Calculated properties

Calculations on HfSnS2Se2 in P3m1 (+2% equibiaxial strain in (0001)) with GW (G0W0 from PBE) yield a calculated band gap of 0.99 eV.
Experimentally, unstrained SiC (2H, P63mc) has a band gap of 3.2 eV. With PBE0, we obtain for 2H-carborundum (under biaxial strain of +1.5% in the (0001) plane, other dimensions fixed) a calculated band gap of 4.06 eV.
Calculations on Sn3GeO8 in Cm (on the lattice of Ti3GeO8) with r2SCAN meta-GGA yield a calculated band gap of 2.18 eV.
With HSE06@PBE, we obtain for Ge2In2O5 in P-3m1 a calculated band gap of 1.10 eV.
Calculations on a two-dimensional crystal of MoSSe with GFN1-xTB (tight binding) yield a calculated band gap of 1.23 eV.
As measured, MgSiN2 (Pna21) has a band gap of 5.6 eV (X-ray emission and absorption). Calculations on magnesium silicon nitride in P3m1 with HSE06 hybrid DFT yield a calculated band gap of 2.76 eV.
With PBE0, we obtain for CdMnSe2 in Cm a calculated band gap of 2.85 eV.
Calculations on ordered Hf0.25Ti0.75O2 in P-42m with GW (G0W0 from PBE) yield a calculated band gap of 3.99 eV.
Calculations on La2FeScO6 in P4/mmm with HSE06 hybrid DFT yield a calculated band gap of 0.00 eV.
With HSE06@PBE, we obtain for SrCa3Zn2N4 in Amm2 (+0.75% equibiaxial strain in (001)) a calculated band gap of 1.77 eV.
With DFT-LDA, we obtain for ordered Sc0.5Al0.5N in P-6m2 (sheared by +1.5% between the [1-100] and [0001] axes) a calculated band gap of 1.58 eV.
Calculations on HfZr2S6 in P-3m1 (-1.2% biaxial strain in the (10-10) plane) with vdW-DF-C09 yield a calculated band gap of 0.00 eV.
Calculations on ordered Sn0.2Ge0.8Te in I4/mmm with PBE+SOC (remark: doubtful: the gap is so narrow that the bands may be crossed or inverted) yield a calculated band gap of 0.02 eV.
With HSEsol, we obtain for cubic lead(II) zirconate in Pm-3m a calculated band gap of 3.37 eV.
With HSE06@PBE, we obtain for a two-dimensional crystal of molybdenum(IV) selenide (fixed MoS2 cell) a calculated band gap of 1.83 eV.
Calculations on ordered AlAs0.5Sb0.5 in R3m (-1.5% equibiaxial strain in (0001)) with HSE06@PBE yield a calculated band gap of 1.04 eV.